Simulation summary

A neutral Te-on-In antisite (site 2 of 2) in In3Ga2Te5 in C2/m (30-atom cell, from the pure elements) was studied in HSE06 hybrid DFT (remark: doubtful: it includes the strain energy of another functional's geometry), where its energy of formation equals 1.19 eV.
A neutral Sr vacancy (next to 5 Ga and 3 Ir) in Sr2IrGa2 in C2/m (30-atom cell, from the pure elements) was studied in r2SCAN meta-GGA, where its energy of formation equals 2.37 eV.
Within SOGGA, a neutral sulfur monovacancy (2-fold site) in tetragonal P2S6Th in P42/m (36-atom supercell, elemental reference states) (remark: doubtful: it includes the strain energy of another functional's geometry) is found to have an energy of formation of 1.29 eV.
A neutral hafnium monovacancy in tetragonal HfPd2Si2 in I4/mmm (25-atom supercell, elemental reference states) was studied in PET-OMAD-S (machine-learned potential), where its energy of formation equals 3.23 eV.
A neutral Cu vacancy (site 4 of 5) in LaCu10In in Pmmm (24-atom cell, from the pure elements) was studied in SevenNet-0 (machine-learned potential), where its energy of formation equals 0.49 eV.
Within r²SCAN+D3(BJ), a neutral gallium antisite on the aluminum site in tetragonal ordered In0.5Ga0.25Al0.25As in I-42m (40-atom supercell, elemental reference states) (remark: doubtful: it includes the strain energy of another functional's geometry) is found to have an energy of formation of 0.36 eV.
A neutral silver monovacancy (site 3 of 3) in tetragonal Ag5MgY4 in P4/mmm (40-atom supercell, elemental reference states) was studied in DFT (PBEsol), where its energy of formation equals 1.43 eV.
Within rev-vdW-DF2, a neutral indium monovacancy in triclinic Ba9In4N in P-1 (28-atom supercell, elemental reference states) (remark: doubtful: it includes the strain energy of another functional's geometry) is found to have an energy of formation of 1.25 eV.
Within DFT (PBEsol), a neutral gallium monovacancy in orthorhombic ordered In0.2Ga0.4Al0.4N in Imm2 (30-atom supercell, elemental reference states) is found to have an energy of formation of 7.54 eV.
Neutral interstitial platinum in cubic GeIrPt in F-43m (24-atom supercell, elemental reference states) was studied in r²SCAN+SOC, where its energy of formation equals 2.35 eV.
A neutral selenium monovacancy (site 1 of 4) in trigonal MoSe4Ta2Te2 in P3m1 (36-atom supercell, elemental reference states) was studied in HSE06 hybrid DFT (remark: doubtful: it includes the strain energy of another functional's geometry), where its energy of formation equals 2.11 eV.
A neutral aluminum monovacancy (site 1 of 3) in monoclinic Al3As5Ga3P in Pm (24-atom supercell, elemental reference states) was studied in r2SCAN meta-GGA (remark: doubtful), where its energy of formation equals 4.12 eV.
Within r2SCAN meta-GGA, a neutral arsenic monovacancy (4-fold site) in monoclinic As3Pd4Sr2 in C2 (36-atom supercell, elemental reference states) is found to have an energy of formation of 3.04 eV.
A neutral Rh vacancy (5-fold site) in MgRh6Si4 in P-6m2 (33-atom cell, from the pure elements) was studied in HSE06 hybrid DFT (remark: doubtful: it includes the strain energy of another functional's geometry), where its energy of formation equals 2.74 eV.
Within DFT (PBEsol), a neutral lanthanum monovacancy (next to 3 Sb and 3 Te) in rhombohedral La8Sb3SnTe4 in R-3m (32-atom supercell, elemental reference states) is found to have an energy of formation of 3.32 eV.
A neutral cadmium monovacancy in orthorhombic CdK2Sn in Cmcm (32-atom supercell, elemental reference states) was studied in HSE06 hybrid DFT (remark: doubtful: it includes the strain energy of another functional's geometry), where its energy of formation equals 1.53 eV.
A neutral nitrogen monovacancy (site 1 of 2) in orthorhombic As4In7N2P in Imm2 (28-atom supercell, elemental reference states) was studied in MACE-MPA-0 (machine-learned potential), where its energy of formation equals 0.05 eV.
Within AM05, neutral interstitial strontium in tetragonal H5NiSr2 in I4mm (32-atom supercell, elemental reference states) (remark: doubtful: it includes the strain energy of another functional's geometry) is found to have an energy of formation of 2.02 eV.
Within r²SCAN+SOC, a neutral Si vacancy (site 2 of 6) in GeSi6C6Sn in Cm (28-atom cell, from the pure elements) (remark: doubtful: it includes the strain energy of another functional's geometry) is found to have an energy of formation of 0.75 eV.
Within DFT (PBEsol), a neutral gallium monovacancy (site 5 of 5) in triclinic Ag3Ga9Sr in P-1 (26-atom supercell, elemental reference states) is found to have an energy of formation of 0.45 eV.
Within r²SCAN+rVV10, a neutral oxygen monovacancy in tetragonal LiO4RbW in I-4 (28-atom supercell, elemental reference states) is found to have an energy of formation of 5.23 eV.
A neutral potassium monovacancy in tetragonal KMg4Sb3 in P4/mmm (32-atom supercell, elemental reference states) was studied in HSE06 hybrid DFT (remark: doubtful: it includes the strain energy of another functional's geometry), where its energy of formation equals 2.73 eV.
Neutral interstitial fluorine in monoclinic Cd6SSe3Te2 in Cm (24-atom supercell, elemental reference states) was studied in HSE06 hybrid DFT (remark: doubtful: it includes the strain energy of another functional's geometry), where its energy of formation equals -1.27 eV.
A neutral germanium monovacancy (site 1 of 5) in orthorhombic ordered Sn0.125Ge0.875Se0.875Te0.125 in Pmm2 (32-atom supercell, elemental reference states) was studied in optPBE-vdW (remark: doubtful: it includes the strain energy of another functional's geometry), where its energy of formation equals 0.82 eV.